First-principles data

[DFT (PBE)] In₂AlN₃ (indium aluminum nitride) in Imm2, (010)-oriented surface, 10.2 Å thick film (remark: doubtful: it includes the strain energy of another functional's geometry): surface formation energy = 1.50 J/m^2
[DFT (r2SCAN)] (010) BaNCSCl surface in P2₁/m, 7.0 Å thick film: electron affinity (EA) = 1.33 eV